Calculated properties

compound  symmetry  method  heat of formation [eV per atom]
TaCoGe2  P4/nmm  DFT (PBEsol)  -0.31